Within DFT (r2SCAN), a Ga atom (bonded to 4 O; 3.09 Å from the defect) at an O vacancy holding two H (charge 0; as two H on metals; the missing O was bonded to 1 In, 1 Ga and 1 Zn; nearest metals Zn at 2.6 Å, In at 2.6 Å, Ga at 2.7 Å, Zn at 2.9 Å and Zn at 3.2 Å) in low-density non-crystalline InGaZnO4 (mass density 5.53 g/cm³) (remark: such values missed their lab check; a learned potential made the glass) is found to have a quadrupole coupling C_Q of ⁷¹Ga of 12.4 MHz and a field-gradient asymmetry η of 0.53.

Within LAK on r²SCAN geometries, a Ga atom (neighbours O at 1.85, 1.89, 1.91 and 2.03 Å; H at 1.67 Å; nearest metal Ga at 2.79 Å; 1.67 Å from the defect) at an O vacancy holding one H (charge -1; as H on metal; the missing O was bonded to 2 In and 2 Ga; nearest metals Ga at 2.0 Å, In at 2.1 Å, In at 2.2 Å, Ga at 2.2 Å and In at 3.5 Å) in amorphous In-Ga-Zn oxide (In:Ga:Zn = 3:2:1) (remark: such values missed their lab check; a learned potential made the glass; metals trap two of the electrons, and in HSE06 such forms are almost never as stable as charge +1) is found to have a quadrupole coupling C_Q of ⁷¹Ga of 10.1 MHz and a field-gradient asymmetry η of 0.71.

A Ga atom (bonded to 4 O; 3.72 Å from the defect) at an O vacancy holding one H (charge +1; as H on metal; the missing O was bonded to 3 Ga; nearest metals Ga at 1.8 Å, Ga at 2.0 Å, Ga at 2.2 Å, Ga at 3.1 Å and Zn at 3.1 Å) in amorphous In-Ga-Zn oxide (In:Ga:Zn = 1:4:1) was studied in HSE06 on r²SCAN geometries (remark: such values missed their lab check; a learned potential made the glass; the sign means little, as η is near 1), where its quadrupole coupling C_Q of ⁷¹Ga equals -27.7 MHz.

A Ga atom (bonded to 5 O at 1.89 to 1.99 Å) in a-In-Ga-O (cation ratio In:Ga = 1:2) (defect-free, quenched sample 2) was studied in r²SCAN with semicore states (remark: such values missed their lab check; a learned potential made the glass), where its quadrupole coupling C_Q of ⁷¹Ga equals -18.8 MHz.

A Ga atom (bonded to 4 O; 3.62 Å from the defect) at interstitial H (charge -1; as a hydroxyl; nearest metals Zn at 2.4 Å, In at 2.7 Å, Ga at 2.7 Å, Zn at 2.7 Å and In at 2.8 Å) in amorphous In-Ga-Zn oxide (In:Ga:Zn = 1:3:2) was studied in DFT (r2SCAN) (remark: such values missed their lab check; a learned potential made the glass; metals trap two of the electrons, and in HSE06 such forms are almost never as stable as charge +1; includes a lasting rearrangement of the glass), where its quadrupole coupling C_Q of ⁷¹Ga equals 10.1 MHz and its field-gradient asymmetry η equals 0.78.

Within LAK on r²SCAN geometries, a Ga atom (bonded to 5 O; 3.70 Å from the defect) at interstitial H (charge -1; as H on metal; nearest metals In at 1.8 Å, In at 2.2 Å, Zn at 2.4 Å, In at 2.5 Å and In at 3.1 Å) in a-InGaZnO (In:Ga:Zn = 4:2:3) (remark: such values missed their lab check; a learned potential made the glass; usually not the lowest form at this charge) is found to have a quadrupole coupling C_Q of ⁷¹Ga of -20.8 MHz.

Within DFT (r2SCAN), a Ga atom (bonded to 4 O; 3.47 Å from the defect) at interstitial H (charge +1; as a hydroxyl; nearest metals In at 2.7 Å, In at 2.7 Å, In at 2.8 Å, In at 3.2 Å and Ga at 3.4 Å) in a-InGaZnO (In:Ga:Zn = 2:1:1) (remark: such values missed their lab check; a learned potential made the glass) is found to have a quadrupole coupling C_Q of ⁷¹Ga of 20.0 MHz and a field-gradient asymmetry η of 0.82.

Within LAK on r²SCAN geometries, a Ga atom (bonded to 4 O; 3.27 Å from the defect) at interstitial H (charge -1; as H on metal; nearest metals Ga at 1.6 Å, Zn at 2.1 Å, In at 2.7 Å, Zn at 3.2 Å and Ga at 3.3 Å) in a-InGaZnO (In:Ga:Zn = 1:3:6) (remark: such values missed their lab check; a learned potential made the glass; usually not the lowest form at this charge; includes a lasting rearrangement of the glass) is found to have a quadrupole coupling C_Q of ⁷¹Ga of -17.4 MHz.